- orthorhombic AuAlSeS in Pma2: LDA (remark: doubtful: it includes the strain energy of another functional's geometry) energy of mixing ΔE_mix (reference states: AuAlS2 and AuAlSe2, both in space group Pccm) 0.607 meV atom⁻¹